Au with S in solid solution (600 K) was studied in r2SCAN, where its grain boundary segregation free energy equals -0.721 eV, its lowest site segregation energy ΔE_seg equals -0.763 eV and its volume change per solute atom equals 5.028 Å3.

Ru with Re in solid solution (800 K) was studied in r2SCAN, where its grain boundary segregation free energy equals -0.053 eV, its lowest site segregation energy ΔE_seg equals -0.050 eV and its volume change per solute atom equals 1.091 Å3.

Rh with Cu in solid solution (400 K) was studied in r2SCAN, where its grain boundary segregation free energy equals -0.212 eV, its lowest site segregation energy ΔE_seg equals -0.272 eV and its volume change per solute atom equals -1.515 Å3.

Within r2SCAN, Tl in Ir at 500 K is found to have a grain boundary segregation free energy of -1.136 eV, a lowest site segregation energy ΔE_seg of -1.676 eV and a volume change per solute atom of 6.525 Å3.

Cu with Fe in solid solution (450 K) was studied in r2SCAN, where its grain boundary segregation free energy equals -0.131 eV, its lowest site segregation energy ΔE_seg equals -0.138 eV and its volume change per solute atom equals 1.298 Å3.

Ru with Zr in solid solution (850 K) was studied in r2SCAN, where its grain boundary segregation free energy equals -0.585 eV, its lowest site segregation energy ΔE_seg equals -0.970 eV and its volume change per solute atom equals 6.850 Å3.

Within r2SCAN, Pd with La in solid solution (800 K) is found to have a grain boundary segregation free energy of -0.810 eV, a lowest site segregation energy ΔE_seg of -1.248 eV and a volume change per solute atom of 13.741 Å3.

Within r2SCAN, Ni with Bi in solid solution (550 K) is found to have a grain boundary segregation free energy of -1.131 eV, a lowest site segregation energy ΔE_seg of -1.526 eV and a volume change per solute atom of 12.574 Å3.

Within r2SCAN, Br in Mo at 850 K is found to have a grain boundary segregation free energy of -1.491 eV, a lowest site segregation energy ΔE_seg of -2.413 eV and a volume change per solute atom of 1.465 Å3.

Within r2SCAN, Ru with Tl in solid solution (450 K) is found to have a grain boundary segregation free energy of -0.992 eV, a lowest site segregation energy ΔE_seg of -1.318 eV and a volume change per solute atom of 7.403 Å3.

Within r2SCAN, Pd with Bi in solid solution (700 K) is found to have a grain boundary segregation free energy of -0.368 eV, a lowest site segregation energy ΔE_seg of -0.523 eV and a volume change per solute atom of 8.187 Å3.

Within r2SCAN, Te in Ag at 800 K is found to have a grain boundary segregation free energy of -0.304 eV, a lowest site segregation energy ΔE_seg of -0.598 eV and a volume change per solute atom of 11.681 Å3.

Within r2SCAN, Y in Ir at 450 K is found to have a grain boundary segregation free energy of -1.649 eV, a lowest site segregation energy ΔE_seg of -2.069 eV and a volume change per solute atom of 8.171 Å3.

Within r2SCAN, W with S in solid solution (750 K) is found to have a grain boundary segregation free energy of -2.910 eV, a lowest site segregation energy ΔE_seg of -3.728 eV and a volume change per solute atom of -1.079 Å3.

Within r2SCAN, Si in Ni at 750 K is found to have a grain boundary segregation free energy of -0.335 eV, a lowest site segregation energy ΔE_seg of -0.420 eV and a volume change per solute atom of -0.400 Å3.

Si in Ir at 550 K was studied in r2SCAN, where its grain boundary segregation free energy equals -0.936 eV, its lowest site segregation energy ΔE_seg equals -1.400 eV and its volume change per solute atom equals -1.758 Å3.

W with Pb in solid solution (650 K) was studied in r2SCAN, where its grain boundary segregation free energy equals -2.142 eV, its lowest site segregation energy ΔE_seg equals -2.566 eV and its volume change per solute atom equals 5.852 Å3.

Ni with C in solid solution (650 K) was studied in r2SCAN, where its grain boundary segregation free energy equals -0.683 eV, its lowest site segregation energy ΔE_seg equals -0.882 eV and its volume change per solute atom equals 7.166 Å3.

Ni with Sc in solid solution (850 K) was studied in r2SCAN, where its grain boundary segregation free energy equals -0.909 eV, its lowest site segregation energy ΔE_seg equals -1.041 eV and its volume change per solute atom equals 7.507 Å3.

Within r2SCAN, S in Ni at 550 K is found to have a grain boundary segregation free energy of -1.276 eV, a lowest site segregation energy ΔE_seg of -1.672 eV and a volume change per solute atom of 1.846 Å3.

P in hcp Co at 800 K was studied in r2SCAN, where its grain boundary segregation free energy equals -0.199 eV, its lowest site segregation energy ΔE_seg equals -0.374 eV and its volume change per solute atom equals 0.210 Å3.

Within r2SCAN, Mo with Sr in solid solution (800 K) is found to have a grain boundary segregation free energy of -2.243 eV, a lowest site segregation energy ΔE_seg of -2.639 eV and a volume change per solute atom of 9.227 Å3.

Ta with La in solid solution (650 K) was studied in r2SCAN, where its grain boundary segregation free energy equals -1.239 eV, its lowest site segregation energy ΔE_seg equals -1.485 eV and its volume change per solute atom equals 7.796 Å3.